Calculated properties

- Ca2PtCu3Sn4 in P-4m2: r2SCAN density 7.29 g/cm3
- LaMgAuGa in F-43m: r2SCAN (remark: metallic, and in good metals electrons carry most of the heat) Pugh's ductility index (B/G) 3.67, speed of sound (longitudinal) 3.45 km/s, shear wave velocity 1.54 km/s, vm 1.74 km/s, Debye temperature TD 183 K, theoretical minimum κL 0.45 W m-1 K-1
- La3Au2Si4 in C2/m: r2SCAN N(EF) including spin-orbit coupling 0.48 per eV per atom
- Ca2Au2In3Ga in Cm: r2SCAN position of the reflectivity dip 550 nm, R_min at the reflectivity dip 56 %
- FrNiI3 in P63/mmc: r2SCAN+U+rVV10 Ni–I nearest-neighbor distance 2.78 Å, Fr–I nearest-neighbor distance 4.03 Å
- AcPuN2Br in P21/m: r2SCAN shifted to the HSE06 gap refractive index extrapolated to infinite wavelength 2.47, ε∞ 6.08, index of refraction at 589 nm 2.57, static electronic birefringence 0.476, birefringence value (Δn) at λ = 589 nm 0.720, direct optical absorption onset E_onset at 1 μm⁻¹ 1.89 eV
- CaIrSiO6 in P-31c: r2SCAN G-modulus 65.6 GPa, Young's modulus E 169 GPa, Poisson's ratio (μ) 0.29, density 5.61 g/cm3, inverse volume compressibility 118 GPa, universal elastic anisotropy index 0.96
- PbMn3(BO3)4 in R32: r2SCAN+U N(EF) including spin-orbit coupling 0.16 per eV per atom